Calculated properties

We ran r2SCAN+rVV10 on CuBe2AlTe4 (space group I-4) and found that its crystallographic density Dx is 5.20 g/cm³, its E_compound − E_competing phases is 10 meV/atom and its cohesive energy is 3.61 eV atom⁻¹.

We ran Boltzmann equation in r2SCAN+U on MgV2O4 (space group I41/a) (temperature: 600) and found that its mean phonon Γ/ω at 600 K (r2SCAN+U BTE) is 1.80 % and its coherence fraction κC/κL at 600 K (r2SCAN+U, BTE) is 4.24 %.

We ran r²SCAN on ordered Cd0.5Zn0.5S (space group #115) and found that its bulk modulus B0 is 69 GPa.

When IrSn4(10-11) (space group #152) is calculated with r²SCAN, the specific surface energy is 0.7 J/m^2.

When LiMg4Cd2Ga (space group #140) is calculated with r²SCAN, the shear modulus G is 19.4 GPa and the tensile modulus is 51 GPa.

When Dy6ReO12 (space group #14) is calculated with PBEsol (remark: 4f moments left out; the magnetic order is undecided), the total magnetic moment per atom is 0.1 μ_B/atom.

We ran HSE06 on HgZnBe2Te4 (space group #115) and found that its HSE06 minimum same-k energy spacing from the lowest conduction band to the next near the conduction band minimum (up to 5 eV) is 0.85 eV and its heavier of the HSE06 electron and hole DOS masses is 0.32 m_e.

When KCoMn2O6(001) (space group #63) is calculated with r2SCAN+U, the specific surface energy is 0.4 J/m^2.

When Rb2PrInCl6 (space group #14) is calculated with HSE06 (remark: 4f levels left out), the calculated minimum direct band gap is 4.15 eV.

When SrCaPbZr3O9 (space group Pnma) is calculated with r²SCAN, the atomic volume is 14 Å^3/atom.

We ran r²SCAN on CoNiSi (space group #12) (spin polarization neglected) and found that its ΔEf is -0.3 eV atom⁻¹.

We ran r²SCAN on ordered SnTe0.2S0.8 (space group #62) and found that its r2SCAN-BTE phonon thermal conductivity at 300 K, maximised over all directions is 1.79 W/m·K, its Tr(κL)/3 of the isotopically pure material at 300 K (BTE, r2SCAN functional) is 1.17 W/m·K, its r2SCAN BTE 4ph share of heat-carrying phonon scattering at T = 300 K is 9.2 %, its Λ at κ_cum/κL = 0.5 (r2SCAN phonon BTE, 300 K) is 19.9 nm, its aa component of the lattice thermal conductivity tensor at 300 K (BTE with r2SCAN force constants) is 0.56 W/m·K and its κph(300 K) parallel to b from the Peierls–Boltzmann equation at the r²SCAN level is 1.79 W/m·K.

When platinum diselenide (space group #227) (temperature: 100) is calculated with Boltzmann equation in r2SCAN, the average lattice thermal conductivity at 100 K from the Boltzmann transport equation with r2SCAN is 97.38 W/m·K, the smallest principal value of the lattice thermal conductivity tensor at 100 K from the Boltzmann transport equation with r²SCAN is 97.38 W/m·K, the highest-to-lowest directional ratio of lattice thermal conductivity κl at 100 K obtained by solving the BTE with r2SCAN force constants is 1.00, the average frequency-normalised phonon linewidth at 100 K (Boltzmann transport, r2SCAN) is 0.05 % and the wave-like tunneling fraction of the lattice thermal conductivity at 100 K from the Boltzmann transport equation with r2SCAN is 0.53 %.

We ran r²SCAN on Al2SeO6 (space group #136) and found that its shear modulus G is 157 GPa and its tensile modulus is 384 GPa.

When Cu2AgSnP7 (space group #11) (temperature: 600, bands: hse06, carriers: electrons, doping: 19) is calculated with AMSET without the carriers' screening of phonons (r2SCAN's bands fitted to HSE06's, with spin-orbit coupling), the Fröhlich scattering fraction for electrons in the impurity-free crystal at 600 K is 76 %, the polar optical phonon scattering rate of electrons in the pure crystal at 600 K is 12.5 per ps, the electrical conductivity σ calculated with AMSET for 10¹⁹ cm⁻³ electron doping at 600 K is 180 S/cm and the thermoelectric power from AMSET for 10¹⁹ electrons/cm³ at 600 K is -435 μV K⁻¹.

We ran r²SCAN on Ba4Bi3SnO12 (space group #148) and found that its atomic volume is 16 Å^3/atom.